Computed values

* InGaZnO4 (amorphous, quench rate = 3 K/ps), O atom (bonded to 1 In, 1 Ga and 1 Zn; 3.81 Å from the defect) at an O vacancy holding one H (charge -1; as H on metal; the missing O was bonded to 2 In and 1 Zn; nearest metals In at 1.8 Å, In at 1.8 Å, Zn at 2.0 Å, Ga at 3.0 Å and Ga at 3.4 Å): LAK on r2SCAN geometries (remark: such values missed their lab check; a learned potential made the glass; metals trap two of the electrons, and in HSE06 such forms are almost never as stable as charge +1) C_Q(¹⁷O) 3.43 MHz